Simulation summary

Sb substituting for Si in MgCu2SiSe4 in Pmn21 (1 in 4) was studied in HSE06, where its substitution energy equals 1.93 eV. A Sb-for-P substitution in In4NPAs2 in Pmm2, #25 (sublattice concentration 1/4) was studied in HSE06, where its substitution energy equals 0.41 eV. Within AM05, a Te-for-S substitution in Pd3Sn2S2 in I2_13, #199 (sublattice concentration 1/8) (remark: doubtful: it includes the strain energy of another functional's geometry) is found to have a substitution energy of 0.49 eV. Within HSE06, Mg substituting for In (site 3 of 5) in Ca3In12Sn in P4/mmm (1 in 24) is found to have a substitution energy of 0.12 eV. A Cr-for-Si substitution in Si2CN4 in Pc, #7 (sublattice concentration 1/8) was studied in PBEsol (remark: doubtful: it relaxed to a cell whose proportions differ from the given one's by over 8%), where its substitution energy equals 3.00 eV. A La-for-Hf substitution (6-fold site) in Ca4Hf4O11 in Pm, #6 (sublattice concentration 1/8) was studied in OFR2 (remark: doubtful: it includes the strain energy of another functional's geometry), where its substitution energy equals 1.04 eV. A vanadium-for-Mo substitution in Bi2MoO6 in P4_2/mnm, #136 (sublattice concentration 1/4) was studied in r2SCAN+rVV10, where its substitution energy equals 0.35 eV. A Ta-for-W substitution in NbW3CN3 in P-6m2, #187 (sublattice concentration 1/9) was studied in r2SCAN, where its substitution energy equals -1.96 eV.